DFT results

Crystal  Symmetry  System  Functional  Remark  Defect level (+1/0) above E<sub>v</sub> with -2% biaxial strain in the (001) plane, in the energetically preferred orientation [eV]
diamond cubic Si  Fd-3m  Mn on Si's site, in its lowest form at each charge  HSE06  a charge isn't stable at this strain  -0.009